Calculated properties

A 2D sheet of BN (boron nitride) (P$\bar{6}$m2, hexagonal) (2 layers thick) was studied in LDA, where its reciprocal of the direction-averaged inverse hole effective mass equals 1.206 mₑ. Ti$_2$GeO$_6$ (C2, monoclinic) was studied in PBE (remark: doubtful), where its reciprocal of the direction-averaged inverse hole effective mass equals 2.769 mₑ. Within rev-vdW-DF2, a sheet of SnMgO2 (Aem2) (2 layers) (remark: doubtful) is found to have a reciprocal of the direction-averaged inverse hole effective mass of 1.110 mₑ. InSc$_4$B$_2$N$_7$ (Cm, monoclinic) was studied in PBE, where its reciprocal of the direction-averaged inverse hole effective mass equals 0.617 mₑ. A 2D sheet of Sn$_3$ZnO$_4$ (I4mm, tetragonal) (2 layers thick) was studied in r2SCAN+D3(BJ), where its reciprocal of the direction-averaged inverse hole effective mass equals 0.989 mₑ. Within PBEsol, InB2AlP4 (Amm2) is found to have a reciprocal of the direction-averaged inverse hole effective mass of 0.262 mₑ, a Hill-averaged shear modulus G$_H$ of 63.52 GPa, a polycrystalline Young's modulus (Hill) of 159.3 GPa, a highest Γ-point phonon frequency of the simulation cell of 657.2 cm-1, an isotropic Poisson ratio (VRH) of 0.254 and a Vickers hardness predicted by an empirical model of 9.592 GPa. Within vdW-DF-cx, GeCSi$_6$O$_{16}$ (P$\bar{4}$, tetragonal) (remark: doubtful) is found to have a reciprocal of the direction-averaged inverse hole effective mass of 7.274 mₑ. Mg4H2O5 (P-3m1) was studied in r2SCAN+rVV10, where its reciprocal of the direction-averaged inverse hole effective mass equals 1.114 mₑ. Within PBEsol, LaSiGeTaO$_8$ (I$\bar{4}$m2, tetragonal) is found to have a reciprocal of the direction-averaged inverse hole effective mass of 1.196 mₑ, a Hill-averaged shear modulus G$_H$ of 74.07 GPa, a polycrystalline Young's modulus (Hill) of 197.0 GPa, a second-order elastic constant C$_{11}$ of 354.9 GPa, a second-order elastic constant C$_{12}$ of 59.88 GPa and a second-order elastic constant C$_{13}$ of 133.0 GPa. Within PBEsol, ZnLiPTe$_4$ (I$\bar{4}$, tetragonal) is found to have a reciprocal of the direction-averaged inverse hole effective mass of 0.476 mₑ. Within AM05, SnCs$_2$ClI$_5$ (I4mm, tetragonal) (remark: doubtful) is found to have a reciprocal of the direction-averaged inverse hole effective mass of 0.939 mₑ. Within r2SCAN, InAlSc$_3$N$_5$ (Cm, monoclinic) is found to have a reciprocal of the direction-averaged inverse hole effective mass of 0.640 mₑ. Within PBEsol, RbCs$_5$O$_6$ (Imm2, orthorhombic) is found to have a reciprocal of the direction-averaged inverse hole effective mass of 1.674 mₑ, a highest Γ-point phonon frequency of the simulation cell of 837.1 cm-1 and a mixing energy relative to CsO and RbO in the Immm structure of 3.227 meV/atom. In6Se5S (Cm) was studied in PBE+D3(BJ), where its reciprocal of the direction-averaged inverse hole effective mass equals 0.260 mₑ. Within RPBE, LuLaO$_2$Cl$_2$ (Imma, orthorhombic) (remark: doubtful) is found to have a reciprocal of the direction-averaged inverse hole effective mass of 1.724 mₑ. Within r2SCAN, RbBa2PCl2 (P-6m2, hexagonal) is found to have a reciprocal of the direction-averaged inverse hole effective mass of 3.869 mₑ. In$_3$AlSc$_6$N$_{10}$ (Pm, monoclinic) was studied in PBE, where its reciprocal of the direction-averaged inverse hole effective mass equals 0.627 mₑ. CsNaF2 (R-3m) was studied in PBEsol (remark: doubtful), where its reciprocal of the direction-averaged inverse hole effective mass equals 2.165 mₑ. Na$_3$BSeS$_2$ (C2/c, monoclinic) was studied in r2SCAN+D3(BJ) (remark: doubtful), where its reciprocal of the direction-averaged inverse hole effective mass equals 1.643 mₑ. Ca$_2$BrCl$_3$ (Pm, monoclinic) was studied in PBEsol, where its reciprocal of the direction-averaged inverse hole effective mass equals 1.620 mₑ, its Hill-averaged shear modulus G$_H$ equals 11.82 GPa, its polycrystalline Young's modulus (Hill) equals 30.11 GPa, its highest Γ-point phonon frequency of the simulation cell equals 237.7 cm-1, its mixing energy relative to CaBr$_2$ and CaCl$_2$ in the Pnnm structure equals 2.043 meV/atom and its isotropic Poisson ratio (VRH) equals 0.274. SnZrSrBaO$_6$ (Pmmm, orthorhombic) was studied in PBEsol (remark: doubtful), where its reciprocal of the direction-averaged inverse hole effective mass equals 1.156 mₑ. CdZn$_4$MgO$_6$ (P3m1, trigonal) was studied in AM05, where its reciprocal of the direction-averaged inverse hole effective mass equals 0.598 mₑ. A 2D sheet of Sc$_2$Te$_3$ (scandium(III) telluride) (R$\bar{3}$m, rhombohedral) (2 layers thick) was studied in PBE+D3(BJ) (remark: doubtful: the gap is so narrow that the bands may be inverted), where its reciprocal of the direction-averaged inverse hole effective mass equals 0.159 mₑ. Within LAK, Sn$_2$GeSiC$_2$N$_8$ (Pm, monoclinic) (remark: doubtful) is found to have a reciprocal of the direction-averaged inverse hole effective mass of 2.612 mₑ. Within PBEsol, Li$_2$NaN$_3$O$_6$ (Imm2, orthorhombic) (remark: doubtful) is found to have a reciprocal of the direction-averaged inverse hole effective mass of 2.885 mₑ. CdZn$_3$S$_2$Se$_2$ (Fmm2, orthorhombic) was studied in PBE+D3(BJ)+U, where its reciprocal of the direction-averaged inverse hole effective mass equals 0.312 mₑ. PbSnCs$_2$Cl$_3$Br$_3$ (Pm, monoclinic) was studied in SCAN, where its reciprocal of the direction-averaged inverse hole effective mass equals 0.217 mₑ. WMoS2Se2 (Cm) was studied in r2SCAN+rVV10, where its reciprocal of the direction-averaged inverse hole effective mass equals 0.852 mₑ. Within r2SCAN, In$_4$CdZnO$_8$ (F$\bar{4}$3m, cubic) (remark: doubtful) is found to have a reciprocal of the direction-averaged inverse hole effective mass of 2.838 mₑ. Within r2SCAN+D3(BJ), a 2D sheet of MoSSe (Cm, monoclinic) (1L) (remark: doubtful) is found to have a reciprocal of the direction-averaged inverse hole effective mass of 0.586 mₑ. Within LAK, Al$_{10}$InYN$_{12}$ (P$\bar{1}$, triclinic) (remark: doubtful) is found to have a reciprocal of the direction-averaged inverse hole effective mass of 0.657 mₑ. Within PBEsol, Zn2TeSe (Pmc21) is found to have a reciprocal of the direction-averaged inverse hole effective mass of 0.228 mₑ, a Hill-averaged shear modulus G$_H$ of 25.40 GPa, a polycrystalline Young's modulus (Hill) of 66.30 GPa, a highest Γ-point phonon frequency of the simulation cell of 215.1 cm-1, an isotropic Poisson ratio (VRH) of 0.305 and a speed of sound (longitudinal, polycrystalline) of 4.029 km/s.